Within HISS+SOC, the (010) surface plane of monoclinic K2PbSn2Se4 (space group C2/m) (slab thickness = 6.2 Å) is found to have an ionisation energy of 4.95 eV.
The (110) surface plane of tetragonal Au2AgZn (space group P4/mmm) (slab thickness = 4.2 Å) was studied in BEEF-vdW (remark: doubtful: it includes the strain energy of another functional's geometry), where its surface formation energy equals 0.69 J/m2.
Within DFT-PBEsol, a Br(Se) center in orthorhombic BaAg2SiSe2Te2 (space group Fmm2) (1/8 substitution) (remark: doubtful) is found to have a substitution energy E_sub of 0.26 eV.
Within DFT-PBEsol, a neutral V(Ti) center in trigonal Ti6N (space group P-31m) (28-atom simulation cell) is found to have a density of states within about 0.4 eV of the Fermi energy of 1.053 states/eV per atom.
Within DFT-HSE06, the (11-20) surface plane of rhombohedral CdHg3ZnTe5 (space group R3m) (slab thickness = 4.5 Å) is found to have a computed energy band gap of 2.26 eV.
RaCoO6At (space group P312) was studied in r2SCAN+rVV10, where its conduction-band effective mass equals 1.12 m_e.
Within DFT-r2SCAN, B substituting for Se (3-fold site) in Mo3Se4 (space group R-3) (1 in 16) is found to have a substitution energy E_sub of 3.36 eV.
Within DFT (LDA), the (11-20) surface plane of rhombohedral Ti2V2CN3 (space group R-3m) (slab thickness = 7.4 Å) (remark: doubtful: it includes the strain energy of another functional's geometry) is found to have a surface formation energy of 3.11 J/m2.